First-principles data

Crystal  Symmetry  System  Method  Average surface formation energy [J m-2]  Mean tensile surface stress τ (in-plane average) [N/m]
La3Co2Ga3  C2/m  (001) surface, ending in Ga over La and, on the other side, ending in La over Co  r2SCAN  0.95  0.6
Ba3Mn2WO9  P-3m1, No. 164  (10-11) slab, MnO2-terminated, with BaO beneath and, on the other side, BaO-terminated, with MnO2 beneath  r2SCAN  1.07  -0.2
Ca7Ni4Sn13  P4/m, No. 83  (100) slab, terminated by a half-occupied layer of Ca, with Ca and Sn beneath and, on the other side, terminated by a half-occupied layer of Ca, with Sn beneath  r2SCAN  0.81  0.7
Ce2IrIn8  P4/mmm, No. 123  (100) slab, Ce2IrIn3-terminated, with 5 In beneath and, on the other side, terminated by 5 In, with Ce2IrIn3 beneath  r2SCAN  0.96  1.2
Ca4AsNSe  I4mm, No. 107  (103) slab, terminated by a half-occupied layer of Ca, with Se beneath and, on the other side, terminated by a half-occupied layer of Ca, with As beneath  r2SCAN  0.92  -0.2
La9AlSn2  P4/mmm, No. 123  (100) slab, terminated by 6 La, with La3AlSn2 beneath and, on the other side, La3AlSn2-terminated, with 6 La beneath  r2SCAN  0.79  1.3
Fe2VGa  Fm-3m, No. 225  (100) slab, terminated by 2 Fe, with VGa beneath and, on the other side, VGa-terminated, with 2 Fe beneath  r2SCAN  2.35  3.8
YZn12  I4/mmm  (110) surface, ending in half a plane of Zn over 2 Zn and 2 Zn and, on the other side, ending in half a plane of Zn over YZn2  r2SCAN  1.34  0.4
YbCu4Cd  F-43m, No. 216  (111) slab, Cd-terminated, with Cu beneath and, on the other side, terminated by 3 Cu, with Yb beneath  r2SCAN  1.42  0.4
Mg3Ti2Al18  Fd-3m, No. 227  (100) slab, MgAl4-terminated, with 2 Al beneath and, on the other side, terminated by 2 Al, with 4 Al beneath  r2SCAN  1.28  0.8
BeCdGe2As4  I-4, No. 82  (101) slab, terminated by a half-occupied layer of Cd, with As beneath  r2SCAN  0.80  0.7
GdZnTl  P63/mmc, No. 194  (10-11) slab, terminated by a half-occupied layer of Zn, with Gd beneath and, on the other side, terminated by a half-occupied layer of Zn, with Tl beneath  r2SCAN  1.09  0.9